{"compound": "Ru(10-15) surface with adsorbed Ru(CH3C(CH2)C(CH2)CH2)", "method": "rev-vdW-DF2", "remark": "this method missed its lab check", "formation energy referenced to solid Ru and gas-phase CH4 and H2 [eV]": 3.29}
{"compound": "Al(CH3)3F on Al-terminated Al3Ta(110)", "method": "r2SCAN+rVV10//rev-vdW-DF2", "remark": "the same calculation in rev-vdW-DF2 missed its lab check", "formation energy relative to Al(s), CH4(g), HF(g) and H2(g) [eV]": -0.79}
{"compound": "CH2C(CH2)NC(CH3)NCCH2* on the Ni-terminated δ-Ni2Si(100) surface (axes b < a < c)", "method": "r2SCAN+rVV10//rev-vdW-DF2", "remark": "the same calculation in rev-vdW-DF2 missed its lab check", "formation energy E_f with respect to gaseous CH4, NH3 and H2 [eV]": 8.31}
{"compound": "PH2 on Si-terminated Mo3Si(110)", "method": "optB88-vdW//rev-vdW-DF2", "remark": "the same calculation in rev-vdW-DF2 missed its lab check", "formation energy relative to PH3(g) and H2(g) [eV]": -1.02}